{"compound": "GaMo3O6", "space_group": "R-3", "method": "r²SCAN", "theoretical band gap [eV]": 0.16}
{"compound": "CdFe2S4", "space_group": "P-3m1", "method": "HSE06", "theoretical band gap [eV]": 1.37}
{"compound": "CrF7W", "space_group": "C2/c", "method": "r2SCAN+U+rVV10", "theoretical band gap [eV]": 1.35}
{"compound": "YTi4N5", "space_group": "P3", "method": "r²SCAN", "theoretical band gap [eV]": 0.00}
{"compound": "BaCl4Li2", "space_group": "I422", "method": "PBE0", "theoretical band gap [eV]": 7.36}
{"compound": "BaC", "space_group": "C2/m", "method": "r²SCAN", "theoretical band gap [eV]": 0.00}
{"compound": "Y2TiN2", "space_group": "P-3m1", "method": "r²SCAN", "theoretical band gap [eV]": 0.00}
{"compound": "LaNaO6ReTc", "space_group": "R3", "method": "r²SCAN", "theoretical band gap [eV]": 0.87}
{"compound": "Be3Co2CuNi", "space_group": "I4mm", "method": "r²SCAN", "theoretical band gap [eV]": 0.00}
{"compound": "CaCu3HfO12Tc3", "space_group": "R-3", "method": "HSE06", "theoretical band gap [eV]": 1.92}
{"compound": "GeMnO5Y", "space_group": "C2/c", "method": "r²SCAN", "theoretical band gap [eV]": 1.47}
{"compound": "Cd7CoCr22S40", "space_group": "C2", "method": "HSE06", "theoretical band gap [eV]": 1.50}
{"compound": "TiNi", "space_group": "P31m", "method": "GGA-PBEsol", "theoretical band gap [eV]": 0.00, "measured": "TiNi (phase not stated): band gap = 0 eV (metallic, no gap)"}
{"compound": "Nb2O6Zr", "space_group": "P21/c", "method": "HSE06", "theoretical band gap [eV]": 1.35}
{"compound": "As2O7SrTl2", "space_group": "C2", "method": "HSE06", "theoretical band gap [eV]": 4.66}
{"compound": "aluminium orthophosphate", "space_group": "I-4", "method": "HSE06", "theoretical band gap [eV]": 7.46, "measured": "AlPO4 (phase not stated): optical gap = 8.1 eV"}